Calculated properties

Crystal & Symmetry & Case & Method & Remark & Result & expt. \\
\hline
ordered Hf0.375Zr0.375Ti0.25N & Cm, No. 8 & neutral N_{i}, supercell size: 48 atoms & PBEsol & - & density of states N(E) averaged over approximately EF ± 0.4 eV 0.330 states/eV per atom & - \\
Zr5Te6 & P-3m1, No. 164 & Sb_{Zr} (site 1 of 4), substituted fraction x = 1/15 & r2SCAN & - & density of states N(E) averaged over approximately EF ± 0.4 eV 0.617 states/eV per atom & - \\
NbHf4C5 & I4/m, No. 87 & - & r2SCAN & - & density of states N(E) averaged over approximately EF ± 0.4 eV 0.194 states/eV per atom & - \\
AuCuRu4Sc6 & I4/mmm, No. 139 & - & LDA & - & density of states N(E) averaged over approximately EF ± 0.4 eV 0.512 states/eV per atom & - \\
In3Al5N6P2 & P3m1 & neutral Al vacancy (site 1 of 5), 64-atom cell & r2SCAN & - & density of states N(E) averaged over approximately EF ± 0.4 eV 0.139 states/eV per atom & - \\
SrRh6SiAs3 & P-6m2 & neutral Rh interstitial, 33-atom cell & r2SCAN & - & density of states N(E) averaged over approximately EF ± 0.4 eV 0.410 states/eV per atom & - \\
ordered Ta0.625Nb0.375C & R-3m, No. 166 & - & rSCAN & - & density of states N(E) averaged over approximately EF ± 0.4 eV 0.326 states/eV per atom & - \\
Sn4SiGe5 & Cm & neutral Si-on-Ge antisite (site 5 of 5), 30-atom cell & PBEsol & - & density of states N(E) averaged over approximately EF ± 0.4 eV 0.104 states/eV per atom & - \\
BaMn3As3 & P63/m & - & r2SCAN & doubtful: it relaxed to a cell whose proportions differ from the given one's by over 8% & density of states N(E) averaged over approximately EF ± 0.4 eV 0.626 states/eV per atom; spin polarization near the Fermi level -8.28 %; shear modulus (VRH average) 20.35 GPa; polycrystalline Young's modulus (Hill) 52.60 GPa; single-crystal elastic constant C11 65.69 GPa; single-crystal elastic constant C12 36.88 GPa & - \\
Zn4Mg6Sr & P-6m2, No. 187 & Ca_{Mg} (12-fold site), substituted fraction x = 1/18 & HSE03 & - & density of states N(E) averaged over approximately EF ± 0.4 eV 0.368 states/eV per atom & - \\
YRu4P2 & P42/mnm & Cu substituting for Ru, 1 in 16 & HSE12 & - & density of states N(E) averaged over approximately EF ± 0.4 eV 0.396 states/eV per atom & - \\
Mo3Ta2S5Se5 & P1, No. 1 & - & rVV10 & - & density of states N(E) averaged over approximately EF ± 0.4 eV 0.424 states/eV per atom & - \\
MnTaB4 & P6/mmm, No. 191 & - & PBEsol & - & density of states N(E) averaged over approximately EF ± 0.4 eV 0.294 states/eV per atom; max. atomic spin moment ms 1.971 μB & - \\
GaMnGe & P4/nmm, No. 129 & - & LDA & - & density of states N(E) averaged over approximately EF ± 0.4 eV 0.645 states/eV per atom; spin polarization near the Fermi level -47.44 %; max. atomic spin moment ms 1.504 μB & ordered moment = 1.66 μB (Cu2Sb type, for Mn, M(I) site) \\
IrMgGe & P-62m, No. 189 & - & MS-PBEl & - & density of states N(E) averaged over approximately EF ± 0.4 eV 0.330 states/eV per atom & - \\
Mn2SrGe2 & I4/mmm, No. 139 & Al_{Ge}, substituted fraction x = 1/10 & r2SCAN & - & density of states N(E) averaged over approximately EF ± 0.4 eV 0.400 states/eV per atom; spin polarization near the Fermi level 5.31 %; cell spin magnetic moment 38.79 μB; max. atomic spin moment ms 4.019 μB & - \\
In3Cu8Mg & P3m1, No. 156 & - & r2SCAN & - & density of states N(E) averaged over approximately EF ± 0.4 eV 0.248 states/eV per atom & - \\
Ta7Mo & P4/mmm & Hf substituting for Mo, 1 in 4 & r2SCAN & - & density of states N(E) averaged over approximately EF ± 0.4 eV 1.169 states/eV per atom & - \\
Sc2Mn2CSi2 & I4/mmm & Nb substituting for Sc, 1 in 10 & r2SCAN & doubtful & density of states N(E) averaged over approximately EF ± 0.4 eV 0.623 states/eV per atom; cell spin magnetic moment 12.09 μB; max. atomic spin moment ms 2.235 μB & - \\
RuLaMg & P31m, No. 157 & - & r2SCAN+D3(BJ)-ATM & - & density of states N(E) averaged over approximately EF ± 0.4 eV 0.549 states/eV per atom & - \\
TaSc4S2 & Cmcm, No. 63 & - & PBEsol & - & density of states N(E) averaged over approximately EF ± 0.4 eV 0.885 states/eV per atom; shear modulus (VRH average) 39.62 GPa; polycrystalline Young's modulus (Hill) 103.8 GPa; maximum phonon frequency at Γ (simulation cell) 370.1 cm^-1; Voigt-Reuss-Hill Poisson ratio ν_VRH 0.310; longitudinal sound speed in the polycrystalline material 5.279 km/s & - \\
PtRh2Mn3 & P-3m1, No. 164 & - & HSE06 & - & density of states N(E) averaged over approximately EF ± 0.4 eV 0.353 states/eV per atom; spin polarization near the Fermi level 6.14 %; max. atomic spin moment ms 4.213 μB & - \\
Ga2PdRhLa & P4/nmm, No. 129 & neutral V_{Rh}, supercell size: 30 atoms & r2SCAN & - & density of states N(E) averaged over approximately EF ± 0.4 eV 0.530 states/eV per atom & - \\
InPt2Ba5 & Fmmm, No. 69 & Cd_{In}, substituted fraction x = 1/4 & r2SCAN & - & density of states N(E) averaged over approximately EF ± 0.4 eV 0.738 states/eV per atom & - \\
Ca6Zn5Sn & Immm & - & rVV10 & - & density of states N(E) averaged over approximately EF ± 0.4 eV 0.568 states/eV per atom & - \\
Al2GaCa2 & C2/m, No. 12 & Zn_{Ga}, substituted fraction x = 1/6 & r2SCAN+rVV10 & - & density of states N(E) averaged over approximately EF ± 0.4 eV 0.436 states/eV per atom & - \\
MgHfNiZn & F-43m & - & r2SCAN & - & density of states N(E) averaged over approximately EF ± 0.4 eV 0.490 states/eV per atom & - \\
ordered Sn0.6Si0.4 & Cm, No. 8 & - & HSE06 & - & density of states N(E) averaged over approximately EF ± 0.4 eV 0.046 states/eV per atom & - \\
AlRh4Mg2Si & P4/mmm, No. 123 & - & r2SCAN & - & density of states N(E) averaged over approximately EF ± 0.4 eV 0.176 states/eV per atom & - \\
famatinite-type Cu3SbSe4 & - & - & optB88-vdW & - & density of states N(E) averaged over approximately EF ± 0.4 eV 0.381 states/eV per atom & - \\
Rh6SrAs4 & P-6m2, No. 187 & - & r2SCAN & - & density of states N(E) averaged over approximately EF ± 0.4 eV 0.457 states/eV per atom & - \\
Cu3RuLa4 & Pmm2, No. 25 & Zn_{Cu} (next to 7 La and 2 Ru), substituted fraction x = 1/12 & r2SCAN & - & density of states N(E) averaged over approximately EF ± 0.4 eV 0.819 states/eV per atom & - \\